Q: What does r²SCAN+rVV10 give for octafluorocyclobutane adsorbed on dried amorphous SiO2, with strained, exposed Si and 1.4 free OH per nm² (coverage 0.69 per nm², intact) (remark: one small patch, and a learned potential made the glass; the surface is metastable, as it has a lower form)?
A: The shortest nonbonded distance from F of the adsorbed species to Si of the substrate surface is 2.88 Å and the largest change in C-F bond length on adsorption is 0.011 Å.

Task: estimate the r²SCAN+rVV10 result for CF4 adsorbed on a bare CoSi2(111) slab with a Si-Co-Si surface trilayer (coverage 0.91 per nm², intact).
Answer: shortest nonbonded distance from F of the adsorbed species to Si of the substrate surface 3.67 Å and largest change in C-F bond length on adsorption -0.001 Å

Task: estimate the r²SCAN+rVV10 result for CH2F2 adsorbed on Si(100)-(2×1), with one H on each dimer atom (coverage 0.85 per nm², intact).
Answer: shortest nonbonded distance from F of the adsorbed species to Si of the substrate surface 3.27 Å, largest change in C-F bond length on adsorption 0.008 Å and largest change in C-H bond length on adsorption -0.001 Å